First-principles data

Fe3Ni3Zn2C2 in Fmmm / r2SCAN meta-GGA / mean Ni–neighbor distance (2 nearest neighbors): 1.880 angstrom